{"formula": "HBr/a-SiO2 (2.1 OSiMe3 nm⁻², 2.1 OH nm⁻²)", "case": "intact molecule, surface coverage 0.69 nm^-2", "xc": "rev-vdW-DF2//r²SCAN+rVV10", "remark": "not checked against measurements; one small patch, and a learned potential made the glass; the surface is metastable, as it has a lower form", "adsorption energy (negative if bound) [eV]": -0.37}